rev-vdW-DF2 gives Al(N(CH3)2)Cp adsorbed on Al-terminated D023-ZrAl3(110) a net adsorbate charge (Bader partitioning of the electron density) of -0.70 e, a work-function difference between the surface with and without the adsorbate, one adsorbate per 1.47 nm² of -0.62 eV and a highest harmonic vibrational frequency of the adsorbate of 3140 cm⁻¹.

rev-vdW-DF2 predicts that a lone P ad-atom directly on RuAl(110), with no layer in between has a minimum adatom–Ru distance at the TS of the lowest-barrier hop of 2.21 Å, an adatom height at the transition state of the easiest hop, relative to the clean surface's outermost atom of 1.77 Å, a Bader charge at the saddle point for the most favorable hop of -0.63 e and an absolute Hirshfeld spin moment of the adatom at the saddle point of the easiest hop of 0.00 Bohr magnetons.

RPBE on r²SCAN+rVV10 geometries predicts that a short-circuited Mo(110)/ZrO2(001)/Mo(110) capacitor with a polar Pca2_1 film (8 cation planes thick, bcc Mo strained to fit the film, abrupt single-domain model, polarization counted from cubic fluorite, with 1/2 O removed and 1/2 F added for each outermost cation at its top interface, at the top electrode) (remark: the same calculation in r2SCAN+rVV10 missed its lab check; includes any change in the interface's bonding) has a change in electron barrier height on polarisation reversal (pointing away from the electrode minus towards it) of -0.22 eV.

DFT (r2SCAN) predicts that an O atom (bonded to 1 Ga and 3 Zn; 3.00 Å from the defect) at an O vacancy (charge 0; the missing O was bonded to 3 Zn; nearest metals Zn at 1.6 Å, Zn at 1.7 Å, Zn at 2.1 Å, Zn at 3.0 Å and Zn at 3.0 Å) in amorphous 1:1:4 indium-gallium-zinc oxide (remark: such values missed their lab check; a learned potential made the glass) has a ¹⁷O NMR quadrupolar coupling parameter C_Q of -2.68 MHz and an EFG asymmetry parameter η of 0.42.

DFT (r2SCAN) predicts that an O atom (bonded to 3 Ga at 1.90 to 1.93 Å) in amorphous In-Ga oxide (In:Ga = 1:5) (defect-free, quenched sample 5) (remark: such values missed their lab check; a learned potential made the glass) has a ¹⁷O NMR quadrupolar coupling parameter C_Q of 5.03 MHz and an EFG asymmetry parameter η of 0.51.

PBEsol on r²SCAN geometries predicts that chromium diffusion via vacancies in Al1 Sc1 (Pm-3m, cubic) (substitutional on the Al site, paired with V_Al) has a magnetic moment of Cr in the lowest-energy state of 1.91 Bohr magnetons.

PBEsol on r²SCAN+rVV10 geometries predicts that a free-standing rutile (P42/mnm) SnO2(110) slab with 4 cation layers (2×1 cell of area 43 Å², 2 O added to each side in a peroxo configuration) (remark: not checked against measurements) has a surface formation energy (mean of both faces, relative to the crystal and free O2 at 0 K) of 1.62 J m⁻², a total energy referenced to the bulk P42/mnm rutile phase and isolated O2 molecules (T = 0 K) of 544.7 meV per cation, an adsorption energy per O atom as peroxide, relative to the bare film and O2 (negative if favorable) of 0.654 eV and an absolute vacuum-level difference between the two surfaces of 0.00 eV.

rev-vdW-DF2 predicts that the band of the symmetric C-H stretch of CH3 bonded to Ge (one mode per cell) at the reacting site before the step CH3* + H* → CH4(g) (at two bonded surface atoms (Ge-CH3 and Ge-H)) on (110)-oriented silicon with hydrogen surface termination outside the reaction site (computational cell 1.3 nm² in area) has an average bond length for the stretching mode of 1.099 Å.

HSE06 ΔSCF on r²SCAN+rVV10 geometries predicts that a surface O atom (bonded to 2 Hf, and to Si of the adsorbate; 0.1 Å above the adsorbate-free surface's top heavy atom) beside reacted Si(OEt)4 (split into C6H15O3Si (on Hf and O) and C2H5O (on Hf)) on clean m-HfO2(001) (adsorbate coverage of 0.95 per nm²) (remark: its lab check passed, but had no case like this; the surface is metastable, as it has a lower form; other products may be lower) has an O 1s binding energy (referenced to the vacuum level of the adsorbate-free surface, calibrated to one measured line) of 537.35 eV and an O 1s binding energy shift relative to the substrate peak of 1.31 eV.

G0W0@ωB97X-D3(BJ)//ωB97X-D3(BJ) predicts that gaseous CoCp2 (name: bis(cyclopentadienyl)cobalt) (remark: not checked against measurements; a ground state's spin is unsure) has a binding energy of occupied level 7 counted down from the HOMO, degenerate levels counted once of 8.9 eV, a binding energy of occupied level 8 counted down from the HOMO, degenerate levels counted once of 9.2 eV, a binding energy of occupied level 9 counted down from the HOMO, degenerate levels counted once of 9.3 eV, a binding energy of occupied level 10 counted down from the HOMO, degenerate levels counted once of 9.5 eV, a binding energy of occupied level 11 counted down from the HOMO, degenerate levels counted once of 10.3 eV and a binding energy of occupied level 12 counted down from the HOMO, degenerate levels counted once of 12.5 eV.

PBEsol ΔSCF on r²SCAN+rVV10 geometries predicts that an O atom (bonded to H and C, and to Al of the surface) of intact adsorbed phenol on bare NiAl(110) surface (adsorbate coverage of 1.08 per nm²) (remark: its lab check passed, but had no case like this) has an E_B(O 1s) (E_F = 0, calibrated to one experimental line) of 533.83 eV.

DFT (r2SCAN) gives a Ga atom (bonded to 5 O; 3.77 Å from the defect) at interstitial H (charge +1; as a hydroxyl; nearest metals Ga at 2.3 Å, Ga at 2.6 Å, Ga at 2.7 Å, Ga at 2.7 Å and Ga at 2.9 Å) in amorphous Ga2O3 (remark: such values missed their lab check; a learned potential made the glass) a NQCC C_Q for Ga-71 of -16.7 MHz and an EFG asymmetry parameter η of 0.52.